Calculated properties

## ZrMnP [#62], (001) slab, terminated by Zr over P
r2SCAN results
tensile surface stress averaged over directions: 0.9 N/m

## BiSb3Te6 [#166], point defect H_{i}, under the most favorable growth conditions for the defect
r2SCAN+rVV10 with HSE06 band edges results
formation energy with Fermi level in mid gap: 1.67 eV

## C14H16CdN2O6S [C2/c], (100) surface, ending in 2 H over C2H, H and H, from the bulk band edges
HSE06 results
electron affinity: 2.1 eV

## zinc-blende Si0.5Ge0.5, (Sb_{Si}–B_{Ge}) defect complex, chemically ordered alloy
HSE06 results
net spin moment (charge 0): 0 μB